First-principles data

When HfTaTi2O8 (Pmmm) (+1% biaxial strain in the (001) plane) is calculated with r2SCAN, the lattice constant a is 3.107 Å, the lattice constant b is 6.694 Å, the lattice constant c is 6.673 Å, the density is 6.977 g/cm³, the mean distance to the nearest neighbour is 2.008 Å and the shortest distance from Ti to its first shell of neighbours is 2.002 Å.
When orthorhombic InGa2P3 (indium gallium phosphide) (Imm2, No. 44) (at a pressure of 2 GPa) is calculated with PBEsol, the lattice constant a is 3.904 Å, the lattice constant b is 11.74 Å, the lattice constant c is 5.551 Å, the density is 4.533 g/cm³, the mean distance to the nearest neighbour is 2.362 Å and the shortest distance from Ga to its first shell of neighbours is 2.334 Å.
We ran r2SCAN on MgCdS2 (R-3m) and found that its lattice constant a is 3.772 Å, its lattice constant c is 18.50 Å, its density is 4.390 g/cm³, its mean distance to the nearest neighbour is 2.645 Å, its shortest distance from Cd to its first shell of neighbours is 2.717 Å and its longest distance from Cd to its first shell of neighbours is 2.717 Å.
When tetragonal Sr4NiV2O10 (strontium nickel vanadium oxide) (I4/mmm, No. 139) is calculated with PBE+U, the lattice constant a is 3.886 Å and the lattice constant c is 28.62 Å.
When rhombohedral Ga7P4As2Sb (R3m, No. 160) (-1.5% axial strain in the [0001] direction) is calculated with PBE, the lattice constant a is 4.024 Å, the lattice constant c is 67.91 Å, the density is 4.622 g/cm³, the mean distance to the nearest neighbour is 2.409 Å, the shortest distance from Sb to its first shell of neighbours is 2.564 Å and the longest distance from Sb to its first shell of neighbours is 2.649 Å.
We ran PBE+D3(BJ) on tetragonal MgSnO2 (magnesium tin oxide) (P4mm, No. 99) (at a pressure of 6 GPa) and found that its lattice constant a is 3.815 Å, its lattice constant c is 3.977 Å, its density is 5.022 g/cm³, its mean distance to the nearest neighbour is 2.038 Å, its shortest distance from O to its first shell of neighbours is 1.986 Å and its longest distance from O to its first shell of neighbours is 2.194 Å.
We ran LDA on SrAs2O6 (P-31m) (at 4 GPa) and found that its lattice constant a is 4.839 Å, its lattice constant c is 5.261 Å, its density is 5.190 g/cm³, its mean distance to the nearest neighbour is 1.900 Å, its shortest distance from Sr to its first shell of neighbours is 2.440 Å and its longest distance from Sr to its first shell of neighbours is 2.440 Å. When SrAs2O6 (PbSb2O6 type, P-31m) at ambient pressure is measured, a = 4.85, c = 5.41 Å.
We ran PBE on rhombohedral FeNiC2O6 (R-3, No. 148) (remark: not the ground state) and found that its lattice constant a is 4.681 Å, its lattice constant c is 15.11 Å, its density is 4.075 g/cm³ and its mean distance to the nearest neighbour is 1.463 Å.
When SnSi3CGe3 (Cm) (+1.5% biaxial strain in the (001) plane) is calculated with PBEsol, the lattice constant a is 12.75 Å, the lattice constant b is 3.898 Å, the lattice constant c is 6.573 Å, the density is 4.476 g/cm³, the mean distance to the nearest neighbour is 2.198 Å and the shortest distance from Si to its first shell of neighbours is 1.910 Å.
When orthorhombic Ag-Cu-Sn compound Ag5CuSn2 (Pmm2, No. 25) ((100)-plane biaxial strain: -2%) is calculated with PBE, the lattice constant a is 4.906 Å, the lattice constant b is 5.806 Å, the lattice constant c is 5.162 Å, the density is 9.489 g/cm³, the mean distance to the nearest neighbour is 2.876 Å and the shortest distance from Ag to its first shell of neighbours is 2.834 Å.
We ran PBE on orthorhombic Lu2FeB4 (lutetium iron boride) (Ibam, No. 72) and found that its lattice constant a is 7.702 Å, its lattice constant b is 10.20 Å and its lattice constant c is 5.018 Å.
When monoclinic In2Ga2PAs3 (Pm, No. 6) ((001)-plane biaxial strain: -1.2%) is calculated with PBEsol, the lattice constant a is 5.728 Å, the lattice constant b is 4.054 Å, the lattice constant c is 8.327 Å, the density is 5.366 g/cm³, the mean distance to the nearest neighbour is 2.450 Å and the shortest distance from P to its first shell of neighbours is 2.364 Å.